Simulation summary

We ran optB88-vdW//r²SCAN+rVV10 on the reaction HfCl4 → HfCl3* + Cl* at a full inhibitor layer of trimethoxy(propyl)silane (bound by Si(nPr)(OMe)3 → SiC6H15O3* + ½ H2; 1.4 per nm²), less one molecule per cell, on bare cobalt(0001) (cell footprint 1.47 nm²) (remark: not checked against measurements; from a constrained structure, not a true saddle) and found that its transition-state energy relative to the separated reactants is -2.03 eV, its reaction barrier from the adsorbed state is 0.16 eV and its change in transition-state energy due to the inhibitor (inhibited − uninhibited, most favorable site on each) is -0.28 eV.